With hybrid DFT (HSE06), we obtain for the (001) surface of Sr8Ag (I4/mmm) (6.6 Å film) (remark: doubtful: it includes the strain energy of another functional's geometry) a surface energy of 0.33 J m⁻².
Calculations on ZnCu2O4 (I4_1/amd) with evGW@r2SCAN (remark: not the ground state; doubtful) yield a calculated largest spacing between adjacent energy levels near the Fermi level of 2.308 eV and a calculated E_gap (HOMO-LUMO) of 2.308 eV.
With DFT-PBEsol, we obtain for Cu2NiCo (P-6m2) an average DOS within approximately ±0.4 eV of the Fermi level of 1.015 states/eV per atom, a DOS spin polarization near E_F of -48.52 % and a highest spin magnetic moment among all atomic sites of 1.589 Bohr magnetons.
Calculations on a neutral silicon self-interstitial (Si_i) in SnSi9 (I-4) (Sn-rich environment, 30 atoms per supercell) with DFT-PBEsol yield a formation energy E_f of 3.10 eV.
With DFT-PBEsol, we obtain for Ga3Zn4Sr2Ge (C222) an average DOS within approximately ±0.4 eV of the Fermi level of 0.351 states/eV per atom.
Calculations on a neutral germanium self-interstitial (Ge_i) in Ru2SrGeP (I4mm) (25-site supercell, all Δμ = 0 relative to the elemental phases) with r2SCAN+rVV10 yield a formation energy E_f of 3.48 eV.
With vdW-DF-C09, we obtain for I substituting for Te in Y2Se2Te (Immm) (1 in 7) (remark: doubtful: it includes the strain energy of another functional's geometry) a ΔE_sub of -0.44 eV.
With r2SCAN0, we obtain for Cd2Cu4SiGeSe4Te4 (P1) a calculated E_g of 1.86 eV.
With TASK, we obtain for a neutral I vacancy in Cs2ZrBr5I (I4mm) (36-atom cell) a total magnetization of the cell of 0.993 Bohr magnetons and a highest spin magnetic moment among all atomic sites of 0.597 Bohr magnetons.
Calculations on a molybdenum-on-rhodium substitution (MoRh) in L12 Rh3Ta (Pm-3m) (1/24 substitution) with DFT (r2SCAN) yield an average DOS within approximately ±0.4 eV of the Fermi level of 0.584 states/eV per atom.
With hybrid DFT (HSE06), we obtain for Ba substituting for La (site 1 of 2) in LaZnSn (P63/mmc) (1 in 12) an average DOS within approximately ±0.4 eV of the Fermi level of 0.144 states/eV per atom.
With v2-sregTM, we obtain for Sb2Ga2STe3Se2 (Cm) an average DOS within approximately ±0.4 eV of the Fermi level of 0.168 states/eV per atom.
With BEEF-vdW, we obtain for VNb2Si2 (1 0 0) (P4/mbm) (13.0 Å thick film) an average DOS within approximately ±0.2 eV of the Fermi level of 0.738 states/eV per atom.
With hybrid DFT (HSE06), we obtain for the (001) surface of RbSnCl2I (P21/m) (8.2 Å film) a calculated minimum vertical band gap of 3.051 eV.
With hybrid DFT (HSE06), we obtain for the (010) surface of NiCu5Al4 (Cm) (8.1 Å film) a workfunction of 4.61 eV.
Calculations on a neutral interstitial lithium atom (Li_i) in Al2NiO4 (Imma) (periodic cell with 28 atoms) with DFT (r2SCAN) yield a total magnetization of the cell of 6.999 Bohr magnetons and a highest spin magnetic moment among all atomic sites of 1.641 Bohr magnetons.